CsEu2Cl5 in I4/mcm by r2SCAN+rVV10 -> Cs 5p orbital occupancy per atom 6.0, occupied Cs 5p band center relative to the valence band maximum -9.70 eV, Eu 5d orbital occupancy per atom 0.9, occupied Eu 5d band center relative to the valence band maximum -5.54 eV, Eu 4f orbital occupancy per atom 7.0, occupied Eu 4f band center relative to the valence band maximum -0.08 eV
BaPdWO6 in P312 by DFT (r2SCAN) -> Ba 5p orbital occupancy per atom 5.9, occupied Ba 5p band center relative to the valence band maximum -10.60 eV, Pd 4d orbital occupancy per atom 7.8, occupied Pd 4d band center relative to the valence band maximum -3.59 eV, W 5d orbital occupancy per atom 3.0, occupied W 5d band center relative to the valence band maximum -4.60 eV
AcNpHfO6 in P-31c by r2SCAN+U -> Np 5f orbital occupancy per atom 3.6, occupied Np 5f band center relative to the valence band maximum -1.66 eV, Hf 5d orbital occupancy per atom 1.7, occupied Hf 5d band center relative to the valence band maximum -3.95 eV, O 2p orbital occupancy per atom 4.7, occupied O 2p band center relative to the valence band maximum -3.11 eV
Ba6AsP2 in C2/m by r2SCAN+rVV10 -> Ba 5p orbital occupancy per atom 6.0, barium 5p band centre (filled states only, Fermi level at zero) -14.12 eV, As 4s orbital occupancy per atom 1.8, arsenic 4s band centre (filled states only, Fermi level at zero) -9.60 eV, As 4p orbital occupancy per atom 5.0, arsenic 4p band centre (filled states only, Fermi level at zero) -1.69 eV